At the LAK on r²SCAN geometries level, the 102 O atoms in a-In-Zn-O (cation ratio In:Zn = 5:1) (defect-free, quenched sample 6) (remark: such values missed their lab check; a learned potential made the glass) shows a mean absolute C_Q(¹⁷O) (all sites) of 2.65 MHz, a mean absolute ¹⁷O quadrupolar coupling constant C_Q over the 28 sites coordinated by 3 metal atoms of 3.73 MHz and a mean absolute ¹⁷O quadrupolar coupling constant C_Q over the 74 sites coordinated by 4 metal atoms of 2.24 MHz. According to r²SCAN with a full core hole, an O atom (of a hydroxyl; neighbours Zn at 1.95 Å (which has 4 O), Zn at 1.95 Å (4 O), Zn at 2.35 Å (4 O); H at 0.970 Å; 0.97 Å from the defect) at interstitial H (charge +1; as a hydroxyl; nearest metals Zn at 2.3 Å, Zn at 2.4 Å, Zn at 2.5 Å, Zn at 2.8 Å and Zn at 3.2 Å) in amorphous Ga-Zn oxide (Ga:Zn = 1:1) (1 eV broadening, energy scale calibrated to ZnO's measured peak) (remark: such values missed their lab check; a learned potential made the glass) has an O K-edge onset energy (σ = 0.25 Mb) of 533.82 eV, an O K-edge XAS intensity-weighted average energy (IWAE, 528–548 eV) of 539.29 eV, an O K-edge XAS peak position (1st of 2 peaks) of 536.8 eV and an O K-edge NEXAFS peak energy (2nd peak out of 2) of 547.2 eV. At the rev-vdW-DF2 level, the sublimation Er2(C2H12B2N)6(s) → Er2(C2H12B2N)6(g) (C2H12B2N has SMILES [BH3-][N+]([BH3-])(C)C) (molecular crystal, space group Pna21, 4 formula units per primitive cell, an ordered model of a disordered crystal) (remark: this method missed its lab check on differences between like compounds; this functional's sublimation energies depend on the pseudopotentials) shows a ΔE_sub (static, no vibrations) of 210.6 kJ mol⁻¹, an enthalpy of sublimation at 298 K, estimated as the static sublimation energy minus 2RT of 205.7 kJ mol⁻¹, an intermolecular cohesive energy (molecules fixed in their crystal conformation) of 217.1 kJ mol⁻¹ and a negative of the intramolecular strain energy in the crystal of -6.5 kJ mol⁻¹. At the RPBE level, the isolated Co adatom on Zr(0001) at an A step (square microfacet) (remark: the same calculation in r2SCAN+rVV10 missed its lab check on barriers; functionals disagree on its spin; the slab's magnetism may be an artefact) shows a step-edge (Ehrlich–Schwoebel) barrier for interlayer exchange, descent saddle minus terrace saddle of -0.059 eV. At the LC-ωPBE-D3(BJ)/SMD//B3LYP-D4 level, the aqueous cleavage of the In-O bond of [In(OH)3-OSi(OH)3]⁻ (a cluster model of a silicate of In) by HF (3 further explicit waters, etchant at 1 mol/L, a path on which the metal first binds the new group) (remark: this method missed its lab check; includes the metal's uptake of water; the metal may hold too few waters; forms with a further bridge, which can be much lower, were left out) shows a free energy of the product complex with respect to the isolated reactants at 25 °C of -19.8 kJ mol⁻¹. According to r²SCAN+rVV10, Pca2₁ ZrO₂ with 6.25% Mg on cation sites, compensated by vacancies on 3.12% of O sites ((001) film at 0% biaxial strain, one quasi-random Zr30Mg2O62 cell, uniform polarization reversal with oxygen crossing the cation planes, through Pbcm) (remark: this method missed its lab check; the polar phase is strongly distorted; includes an atom's hop to another site; real films switch at far lower fields) has an ideal coercive field from the steepest point of the switching energy profile, forward of 21.6 MV/cm and an intrinsic coercive field from the maximum slope of the switching path, backward of 11.9 MV/cm. At the r²SCAN level, an O atom (bonded to 3 Ga; 2.26 Å from the defect) at an O vacancy (charge +2; the missing O was bonded to 3 Ga; nearest metals Ga at 1.8 Å, Ga at 2.0 Å, Ga at 2.4 Å, Ga at 3.2 Å and Ga at 3.2 Å) in a-Ga-Zn-O (cation ratio Ga:Zn = 5:1) (remark: not checked against measurements; a learned potential made the glass; without the cell's charged background, about 0.2 eV higher per unit of positive charge; with the core hole its sign may differ) shows an O 1s XPS binding energy shift (initial-state approximation) referenced to the mean of all O sites in the defect-free film of -0.05 eV and a defect-induced initial-state shift in the O 1s binding energy of the same atom of 0.32 eV. At the r²SCAN ΔSCF level, As on Ge's site next to Bi on Ge's site in diamond-cubic Ge (space group Fd-3m) (at the measured lattice, charge 0, atom: As with 3 Ge at 2.44 Å, part of the defect) (remark: such values missed their lab check; one k-point can split like atoms by about 0.3 eV) shows an As 3d binding energy minus that of arsenic substituting for germanium in charge state +1 of -1.17 eV, an As 3d BE shift due to initial-state effects, relative to the As-on-Ge defect at q = +1 of -1.07 eV and a final-state contribution to the As 3d core-level shift relative to As on the Ge site in charge state +1 of -0.10 eV. At the RPBE//rev-vdW-DF2 level, CH3Br adsorbed on Si-terminated HfSi(210) (axes b < c < a) (remark: the same calculation in rev-vdW-DF2 missed its lab check on binding energies) shows a free energy of adsorption with harmonic vibrational contributions at 200 °C and 10 Pa of 0.80 eV, a free energy of adsorption with harmonic vibrational contributions at 300 °C and 10 Pa of 1.02 eV and a free energy of adsorption with harmonic vibrational contributions at 400 °C and 10 Pa of 1.24 eV. At the RPBE//r²SCAN+rVV10 level, the etch step (*N)3SiF + HF(g) + NH3(g) → (*N)2SiF2 + *NH + NH3(g) (HF breaking the Si-N back bond, with NH3 as the proton's relay) on β-Si₃N₄(101̄0) slab capped with 4.5 NH₂/nm² and 4.5 NH/nm² (1.32 nm² cell) (remark: r2SCAN+rVV10 missed its lab check on barriers) shows an E_act (adsorbed reactants → TS) of 1.47 eV, an E_TS (relative to separated reactants) of 0.76 eV and a ΔE‡_rev (adsorbed products → TS) of 0.82 eV. At the optB86b-vdW level, a 6-layer WS₂ film with layer sequence AbA CaC AbA BcB CaC AbA (sites lettered from the bottom, anions in capitals) (remark: not checked against measurements) shows an in-plane lattice parameter a constrained to the monolayer value of 3.168 angstrom, a potential step (top vacuum minus bottom vacuum) of -173.0 mV and a 2D sheet polarization normal to the plane (positive toward the top) of -1.532 pC/m. According to r²SCAN+rVV10, the etch step (*NH)2(*O)Si(OH) + HF(g) + NH3(g) → (*NH)2SiF(OH) + *OH + NH3(g) (HF breaking the Si-O back bond, with NH3 as the proton's relay) on a-Si₂N₂O slab carrying 1.7 NH₂, 3.4 OH and 3.4 NH per nm² of surface (at the Si that starts bonded to O at 1.62, O at 1.66, N at 1.70 and N at 1.73 Å, whose 1.66 Å bond breaks, 1.18 nm² cell) (remark: one patch of a glass that a learned potential made; one site of one small amorphous model; the surface is metastable, as it has a lower form) has a calculated electronic band gap of the thin slab prior to the step, with surface states included of 4.44 eV. At the RPBE ΔSCF on r²SCAN+rVV10 geometries level, a surface Si atom (bonded to 3 Co and Si, and to Cl and Mo of the adsorbate; 0.1 Å above the adsorbate-free surface's top heavy atom) beside reacted MoOCl4 (split into Cl2MoO (on Co and Si), Cl (on Si) and Cl (on Co and Si)) on pristine CoSi₂(111) terminated by a complete Si–Co–Si triple layer (coverage 0.91 per nm²) (remark: its lab check passed, but had no case like this; other products may be lower) shows a Si 2p3/2 binding energy (referenced to the Fermi level, calibrated to one measured line) of 99.80 eV and a Si 2p3/2 relative binding energy (substrate line set to zero) of 0.31 eV. At the rev-vdW-DF2//r²SCAN+rVV10 level, the ligand transfer Cl* + SiI(CH3)3 → I* + SiCl(CH3)3, which hands I to a top Hf atom (originally bonded to 4 O and 3 Cl) on chlorinated monoclinic HfO₂(1̄11) surface at a Cl coverage of 9.2 nm⁻² (1.31 nm² cell) (remark: not checked against measurements; a far lower form of the product probably exists; includes a rearrangement after desorption; includes the strain of a crowded layer) shows an energy to desorb the gaseous product of -1.48 eV. According to r²SCAN + T-matrix and Boltzmann transport, germanium on the zinc site in zinc-blende ZnSe (charge +2, no free-carrier scattering, 1e20 defects/cm³) (remark: this method missed its lab check on dopants that give free carriers; the defect's scattering is probably a little low; the change in the bonds probably reaches beyond the atoms calculated) has an average phonon-defect scattering rate at 0.5 THz of 0.019 ns⁻¹, an average phonon-defect scattering rate at 1 THz of 0.34 ns⁻¹, an average phonon-defect scattering rate at 1.5 THz of 5.7 ns⁻¹, an average phonon-defect scattering rate at 2 THz of 58 ns⁻¹ and an average phonon-defect scattering rate at 3 THz of 37 ns⁻¹. According to r²SCAN-D4//ωB97X-D3(BJ), SiCl(CH₃)₂(N(CH₃)₂) + HCl → SiCl₂(CH₃)(N(CH₃)₂) + CH₄ (gas phase) (remark: the same calculation in ωB97M-V missed its lab check on activation energies) has a H(TS) − H(separated reactants) at 298 K on the singlet (S = 0) surface of 135.8 kJ mol⁻¹.